Calculated properties

When a random distribution of tantalum vacancies in TaN [Fm-3m] (concentration 12% on the tantalum sublattice, 5.8 per 100 sites overall) is calculated with GGA-PBEsol (remark: the perfect host distorts too), the typical spacing from one tantalum atom to the closest other tantalum atom is 2.87 Å, the typical shortest Ta–N distance for each Ta atom is 2.10 Å and the typical spacing from one nitrogen atom to the closest other nitrogen atom is 2.91 Å.
When an ordered monolayer of the phosphonic acid C8H19O3P (R-PO(OH)2 → RPO3H* + ½ H2, R = octyl) on bare Cu(111) (4.55 molecules per nm², 1 per cell) is calculated with r²SCAN+rVV10 on rev-vdW-DF2 geometries (remark: not checked against measurements), the energy change per molecule on reaction of the gas with the uncoated surface (negative if energy is released) is -2.19 eV and the Φ<sub>bare</sub> is 4.94 eV.
We ran r²SCAN+rVV10 on wurtzite Al0.67Sc0.33N with Y on 8.33% of the cation sites (stress-free, one quasi-random Al28Sc16Y4N48 cell) and found that its mean q<sub>B</sub>(Al) is 2.49 e, its mean q<sub>B</sub>(Sc) is 1.88 e, its mean q<sub>B</sub>(Y) is 1.96 e and its mean q<sub>B</sub>(N) is -2.24 e.
We ran r2SCAN meta-GGA on the vacancy-Al pair (Va<sub>O</sub>–Al<sub>Zn</sub>) in ZnGaInO<sub>4</sub> [P2/m] (cation-ordered model, O sublattice site surrounded by 2 Ga + 2 Zn at 2.03 Å on average, spin moment 1 μB at charge +2 and 0 μB at charge +1, higher-energy local minimum at charge +2) (remark: one charge is never the lowest (negative U); the pair isn't bound at some charges; such barriers missed their lab check, and real ones can be far lower) and found that its activation barrier for capture of an electron at charge +2, Marcus model is 0.00 eV, its classical thermal barrier for hole capture from the 1D configuration-coordinate model, starting charge state +1 is 0.06 eV and its Marcus barrier height for hole trapping at the defect with charge +1 is 0.04 eV.
When CF<sub>4</sub> on substrate-free monolayer h-BN (adsorbed as the whole molecule, 0.74 per square nanometre) is calculated with r²SCAN+rVV10 (remark: not checked against measurements), the adsorption energy (negative if bound) is -0.21 eV.
When monoclinic (P21/c) Hf0.5Zr0.5O2 with Al on 12.5% of the cation sites, Ti on 6.25% of the cation sites and compensating vacancies on 3.12% of the O sites (stress-free, one quasi-random Hf13Zr13Al4Ti2O62 cell) is calculated with HSE06 on r²SCAN+rVV10 geometries (remark: not checked against measurements), the theoretical E<sub>g</sub> (counting any defect levels) is 4.63 eV.
When the jump of one host Os atom into a neighboring Os vacancy in Os2Al3 [I4/mmm] (3.03 Å jump with fractional vector 0, 0, 0.21) is calculated with RPBE + a wind-force scattering model (remark: the same calculation in r2SCAN missed its lab check; its sign is often wrong in transition metals), the electron-wind parameter K = ρZ_wind for I ∥ jump vector, counted negative when the wind drives the atom along the electron flow is -227 μΩ-cm.
When randomly placed Ni atoms on Si sites in Ni2Si [Pnma] (12.0 per 100 lattice sites, or 36% of the Si sites) is calculated with GGA-PBEsol (remark: a cell changed shape, which a film might not allow), the minimum Si–Si nearest-neighbor distance is 2.72 Å, the shortest Si–Ni distance is 2.26 Å and the minimum Ni–Ni nearest-neighbor distance is 2.34 Å.